Simulation summary

## tungsten diphosphide (space group C2/m), +2.4% axial strain in the [001] direction
SCAN results
electronic DOS in a window of about ±0.2 eV centered on the Fermi energy: 0.222 states/eV per atom